1. Sn4SiGe3 (Pmm2): SevenNet-l3i5 (machine-learned potential) E_form 0.05 eV atom⁻¹